Calculated properties

Compound  Space group  Case  Theory  Calculated band gap [eV]
MgZr₃  Pmmn  (100) surface, 10.3 Å thick film  HSE12s  0.00
PdSnSe₄  P2/m  isolated sheet, 1 ML  HSE06+D3(BJ)  1.18